First-principles data

Q: What does HSE06 on r2SCAN geometries give for an O atom (bonded to 2 In and 2 Ga; 3.96 Å from the defect) at an O vacancy holding one H (charge +1; as H on metal; the missing O was bonded to 2 In and 1 Ga; nearest metals In at 1.9 Å, In at 2.1 Å, Ga at 2.7 Å, Ga at 3.1 Å and Ga at 3.4 Å) in amorphous In-Ga-Zn oxide (In:Ga:Zn = 3:2:1) (remark: such values missed their lab check; a learned potential made the glass)?
A: The ¹⁷O quadrupolar coupling constant C_Q is -2.24 MHz.

Task: estimate the LAK on r2SCAN geometries result for an O atom (bonded to 2 Ga and 1 Zn; 3.87 Å from the defect) at interstitial H (charge +1; as a hydroxyl; nearest metals Zn at 2.5 Å, Ga at 2.5 Å, Zn at 2.5 Å, Zn at 2.6 Å and Ga at 2.8 Å) in amorphous Ga-Zn oxide (Ga:Zn = 1:1) (remark: such values missed their lab check; a learned potential made the glass; includes a lasting rearrangement of the glass).
Answer: ¹⁷O quadrupolar coupling constant C_Q 3.87 MHz

Q: What does HSE06 on r2SCAN geometries give for an O atom (bonded to 1 In and 2 Ga; 2.75 Å from the defect) at an O vacancy holding two H (charge +2; as one H on metal and a hydroxyl; the missing O was bonded to 2 Ga; nearest metals Ga at 1.8 Å, Ga at 2.0 Å, Ga at 2.7 Å, In at 3.3 Å and In at 3.5 Å) in amorphous In-Ga oxide (In:Ga = 1:2) (remark: such values missed their lab check; a learned potential made the glass)?
A: The ¹⁷O quadrupolar coupling constant C_Q is 5.57 MHz.

Q: What does LAK on r2SCAN geometries give for an O atom (bonded to 3 In and 1 Zn; 3.88 Å from the defect) at interstitial H (charge +1; as a hydroxyl; nearest metals Zn at 2.3 Å, In at 2.6 Å, In at 2.7 Å, In at 2.7 Å and In at 2.8 Å) in amorphous In-Zn oxide (In:Zn = 2:1) (remark: such values missed their lab check; a learned potential made the glass; the structure isn't a minimum in HSE06)?
A: The ¹⁷O quadrupolar coupling constant C_Q is -2.23 MHz.

Task: estimate the LAK on r2SCAN geometries result for an O atom (bonded to 4 In; 2.85 Å from the defect) at an O vacancy (charge 0; the missing O was bonded to 3 In and 1 Zn; nearest metals Zn at 1.6 Å, In at 2.0 Å, In at 2.0 Å, In at 2.9 Å and In at 3.1 Å) in amorphous oxide of In and Zn in the atomic ratio 1:1 (remark: such values missed their lab check; a learned potential made the glass).
Answer: ¹⁷O quadrupolar coupling constant C_Q 1.57 MHz

Task: estimate the LAK on r2SCAN geometries result for an O atom (bonded to 1 In and 2 Ga at 1.83 to 2.24 Å) in amorphous In-Ga-Zn oxide (In:Ga:Zn = 2:3:1) (defect-free, quenched sample 5) (remark: such values missed their lab check; a learned potential made the glass).
Answer: ¹⁷O quadrupolar coupling constant C_Q 3.51 MHz

Task: estimate the DFT (r2SCAN) result for an O atom (bonded to 3 Ga; 3.18 Å from the defect) at an O vacancy (charge 0; the missing O was bonded to 3 Ga; nearest metals Ga at 1.6 Å, Ga at 1.7 Å, Ga at 2.1 Å, Zn at 2.8 Å and Ga at 3.0 Å) in amorphous oxide of Ga and Zn in the atomic ratio 5:1 (remark: such values missed their lab check; a learned potential made the glass).
Answer: ¹⁷O quadrupolar coupling constant C_Q 3.70 MHz and quadrupolar asymmetry parameter ηQ 0.58

Q: What does LAK on r2SCAN geometries give for an O atom (bonded to 3 In and 1 Ga; 2.95 Å from the defect) at an O vacancy holding one H (charge +1; as H on metal; the missing O was bonded to 4 In; nearest metals In at 2.2 Å, In at 2.2 Å, In at 2.4 Å, In at 2.6 Å and In at 3.6 Å) in amorphous oxide of In and Ga in the atomic ratio 2:1 (remark: such values missed their lab check; a learned potential made the glass)?
A: The ¹⁷O quadrupolar coupling constant C_Q is -1.24 MHz.

Q: What does HSE06 on r2SCAN geometries give for an O atom (bonded to 2 Ga and 1 Zn; 2.50 Å from the defect) at an O vacancy holding one H (charge -1; as H on metal; the missing O was bonded to 3 Ga; nearest metals Ga at 1.7 Å, Ga at 2.0 Å, Ga at 2.2 Å, Ga at 3.0 Å and Zn at 3.3 Å) in amorphous phase of InGaZnO4 (3 K/ps quench) (remark: such values missed their lab check; a learned potential made the glass; metals trap two of the electrons, and in HSE06 such forms are almost never as stable as charge +1)?
A: The ¹⁷O quadrupolar coupling constant C_Q is 5.23 MHz.

Q: What does LAK on r2SCAN geometries give for an O atom (bonded to 1 In, 1 Ga and 1 Zn; 3.29 Å from the defect) at an O vacancy (charge 0; the missing O was bonded to 1 In, 2 Ga and 1 Zn; nearest metals Ga at 1.5 Å, Zn at 1.8 Å, In at 2.3 Å, Ga at 2.8 Å and Zn at 3.1 Å) in amorphous In-Ga-Zn oxide (In:Ga:Zn = 1:4:1) (remark: such values missed their lab check; a learned potential made the glass)?
A: The ¹⁷O quadrupolar coupling constant C_Q is 4.10 MHz.

Q: What does LAK on r2SCAN geometries give for an O atom (bonded to 1 Ga and 3 Zn at 1.92 to 2.07 Å) in amorphous oxide of Ga and Zn in the atomic ratio 1:2 (defect-free, quenched sample 6) (remark: such values missed their lab check; a learned potential made the glass)?
A: The ¹⁷O quadrupolar coupling constant C_Q is -2.05 MHz.

Q: What does r2SCAN with semicore states give for an O atom (bonded to 3 In at 2.01 to 2.19 Å) in amorphous multicomponent oxide with In, Ga and Zn cations in a mole ratio of 10:1:1 (defect-free, quenched sample 6) (remark: such values missed their lab check; a learned potential made the glass)?
A: The ¹⁷O quadrupolar coupling constant C_Q is -3.57 MHz.

Q: What does LAK on r2SCAN geometries give for an O atom (bonded to 2 In and 2 Zn; 2.70 Å from the defect) at an O vacancy holding two H (charge 0; as two H on metals; the missing O was bonded to 4 In; nearest metals In at 2.2 Å, In at 2.3 Å, In at 2.4 Å, In at 2.8 Å and Zn at 3.0 Å) in amorphous In-Ga-Zn oxide (In:Ga:Zn = 2:1:3) (remark: such values missed their lab check; a learned potential made the glass; the sign means little, as η is near 1)?
A: The ¹⁷O quadrupolar coupling constant C_Q is -3.21 MHz.

Q: What does LAK on r2SCAN geometries give for an O atom (bonded to 4 In; 2.67 Å from the defect) at interstitial H (charge +1; as a hydroxyl; nearest metals Zn at 2.6 Å, In at 2.6 Å, In at 2.7 Å, In at 2.7 Å and In at 2.8 Å) in amorphous In-Ga-Zn oxide (In:Ga:Zn = 5:1:3) (remark: such values missed their lab check; a learned potential made the glass)?
A: The ¹⁷O quadrupolar coupling constant C_Q is -1.17 MHz.

Task: estimate the LAK on r2SCAN geometries result for an O atom (bonded to 2 Ga and 1 Zn; 2.95 Å from the defect) at an O vacancy (charge 0; the missing O was bonded to 1 In, 1 Ga and 2 Zn; nearest metals Ga at 1.6 Å, Zn at 1.7 Å, In at 2.1 Å, Zn at 2.6 Å and Ga at 3.3 Å) in amorphous multicomponent oxide with In, Ga and Zn cations in a mole ratio of 1:1:4 (remark: such values missed their lab check; a learned potential made the glass).
Answer: ¹⁷O quadrupolar coupling constant C_Q 3.34 MHz

Q: What does HSE06 on r2SCAN geometries give for an O atom (bonded to 1 In, 1 Ga and 2 Zn; 2.80 Å from the defect) at an O vacancy holding one H (charge -1; as H on metal; the missing O was bonded to 2 In and 1 Ga; nearest metals In at 2.0 Å, In at 2.1 Å, Ga at 2.1 Å, Zn at 2.7 Å and Zn at 3.2 Å) in amorphous multicomponent oxide with In, Ga and Zn cations in a mole ratio of 2:1:1 (remark: such values missed their lab check; a learned potential made the glass; it may ionize in a larger cell; metals trap two of the electrons, and in HSE06 such forms are almost never as stable as charge +1)?
A: The ¹⁷O quadrupolar coupling constant C_Q is 1.65 MHz.

Task: estimate the HSE06 on r2SCAN geometries result for an O atom (bonded to 1 In and 3 Zn; 3.13 Å from the defect) at an O vacancy with one H 4.2 Å away (charge -1; as H on metal; the missing O was bonded to 2 In and 2 Zn; the metals nearest to the vacant site are In at 1.6 Å, Zn at 2.0 Å, Zn at 2.5 Å, In at 3.1 Å and Zn at 3.3 Å) in amorphous oxide of In and Zn in the atomic ratio 1:2 (remark: such values missed their lab check; a learned potential made the glass; it may ionize in a larger cell; metals trap two of the electrons, and in HSE06 such forms are almost never as stable as charge +1).
Answer: ¹⁷O quadrupolar coupling constant C_Q -2.51 MHz

Task: estimate the HSE06 on r2SCAN geometries result for an O atom (bonded to 4 Ga; 2.84 Å from the defect) at an O vacancy with one H 3.5 Å away (charge -1; as H on metal; the missing O was bonded to 2 Ga and 1 Zn; the metals nearest to the vacant site are Ga at 1.3 Å, Ga at 1.8 Å, Zn at 2.1 Å, Ga at 3.2 Å and Ga at 3.5 Å) in amorphous oxide of Ga and Zn in the atomic ratio 2:1 (remark: such values missed their lab check; a learned potential made the glass; metals trap two of the electrons).
Answer: ¹⁷O quadrupolar coupling constant C_Q 3.56 MHz

Task: estimate the DFT (r2SCAN) result for an O atom (of a hydroxyl; neighbours Zn at 2.02 Å (which has 4 O), Ga at 2.10 Å (5 O), Zn at 2.28 Å (3 O); H at 0.967 Å; 0.97 Å from the defect) at interstitial H (charge -1; as a hydroxyl; nearest metals Zn at 2.3 Å, Zn at 2.5 Å, Ga at 2.6 Å, Ga at 2.6 Å and Zn at 2.7 Å) in amorphous multicomponent oxide with In, Ga and Zn cations in a mole ratio of 1:3:6 (remark: such values missed their lab check; a learned potential made the glass; it may ionize in a larger cell; metals trap two of the electrons, and in HSE06 such forms are almost never as stable as charge +1).
Answer: ¹⁷O quadrupolar coupling constant C_Q -6.29 MHz and quadrupolar asymmetry parameter ηQ 0.18

Q: What does HSE06 on r2SCAN geometries give for an O atom (bonded to 1 In and 3 Zn; 3.88 Å from the defect) at an O vacancy holding two H (charge +2; as one H on metal and a hydroxyl; the missing O was bonded to 4 Zn; nearest metals Zn at 1.9 Å, Zn at 1.9 Å, Zn at 2.0 Å, Zn at 2.0 Å and Ga at 3.6 Å) in amorphous In-Ga-Zn oxide (In:Ga:Zn = 5:1:6) (remark: such values missed their lab check; a learned potential made the glass)?
A: The ¹⁷O quadrupolar coupling constant C_Q is -2.93 MHz.

Q: What does DFT (r2SCAN) give for an O atom (bonded to 4 Zn; to 5 Zn without the defect; 3.51 Å from the defect) at interstitial H (charge +1; as a hydroxyl; nearest metals Zn at 2.4 Å, Zn at 2.6 Å, Zn at 2.6 Å, Zn at 2.8 Å and Zn at 2.9 Å) in amorphous oxide of In and Zn in the atomic ratio 1:5 (remark: such values missed their lab check; a learned potential made the glass; includes a lasting rearrangement of the glass)?
A: The ¹⁷O quadrupolar coupling constant C_Q is -1.94 MHz and the quadrupolar asymmetry parameter ηQ is 0.82.

Task: estimate the LAK on r2SCAN geometries result for an O atom (bonded to 3 Ga; 2.68 Å from the defect) at interstitial H (charge -1; as a hydroxyl; nearest metals Ga at 2.4 Å, Ga at 2.5 Å, Ga at 2.5 Å, Ga at 2.7 Å and Ga at 2.8 Å) in amorphous oxide of In and Ga in the atomic ratio 1:5 (remark: such values missed their lab check; a learned potential made the glass; metals trap two of the electrons, and in HSE06 such forms are almost never as stable as charge +1).
Answer: ¹⁷O quadrupolar coupling constant C_Q 6.13 MHz

Q: What does HSE06 on r2SCAN geometries give for an O atom (bonded to 4 In; 3.33 Å from the defect) at an O vacancy holding one H (charge +1; as H on metal; the missing O was bonded to 2 In and 1 Zn; nearest metals Zn at 1.9 Å, In at 2.2 Å, In at 2.6 Å, Zn at 2.7 Å and In at 3.3 Å) in amorphous oxide of In and Zn in the atomic ratio 5:1 (remark: such values missed their lab check; a learned potential made the glass; includes a lasting rearrangement of the glass)?
A: The ¹⁷O quadrupolar coupling constant C_Q is -3.88 MHz.

Q: What does DFT (r2SCAN) give for an O atom (bonded to 1 In, 1 Ga and 2 Zn; 3.48 Å from the defect) at interstitial H (charge -1; as a hydroxyl; nearest metals Zn at 2.5 Å, Zn at 2.5 Å, Zn at 2.7 Å, Ga at 2.8 Å and In at 3.1 Å) in amorphous multicomponent oxide with In, Ga and Zn cations in a mole ratio of 1:1:2 (remark: such values missed their lab check; a learned potential made the glass; it may ionize in a larger cell; metals trap two of the electrons, and in HSE06 such forms are almost never as stable as charge +1; includes a lasting rearrangement of the glass)?
A: The ¹⁷O quadrupolar coupling constant C_Q is 3.60 MHz and the quadrupolar asymmetry parameter ηQ is 0.87.

Q: What does HSE06 on r2SCAN geometries give for an O atom (bonded to 2 In and 1 Zn; 3.45 Å from the defect) at an O vacancy (charge +2; the missing O was bonded to 2 In, 1 Ga and 1 Zn; nearest metals In at 2.0 Å, Ga at 2.1 Å, In at 2.6 Å, Zn at 2.8 Å and Zn at 3.2 Å) in amorphous multicomponent oxide with In, Ga and Zn cations in a mole ratio of 3:1:2 (remark: such values missed their lab check; a learned potential made the glass; includes a lasting rearrangement of the glass)?
A: The ¹⁷O quadrupolar coupling constant C_Q is 5.43 MHz.

Q: What does HSE06 on r2SCAN geometries give for an O atom (bonded to 3 Ga; 3.05 Å from the defect) at interstitial H (charge -1; as H on metal; nearest metals Ga at 1.6 Å, Ga at 2.5 Å, Ga at 3.0 Å, Ga at 3.2 Å and Ga at 3.3 Å) in am-Ga2O3 (remark: such values missed their lab check; a learned potential made the glass; usually not the lowest form at this charge; includes a lasting rearrangement of the glass)?
A: The ¹⁷O quadrupolar coupling constant C_Q is 5.32 MHz.

Task: estimate the r2SCAN with semicore states result for an O atom (bonded to 1 Ga and 2 Zn at 1.80 to 1.97 Å) in amorphous multicomponent oxide with In, Ga and Zn cations in a mole ratio of 1:3:2 (defect-free, quenched sample 8) (remark: such values missed their lab check; a learned potential made the glass).
Answer: ¹⁷O quadrupolar coupling constant C_Q 4.92 MHz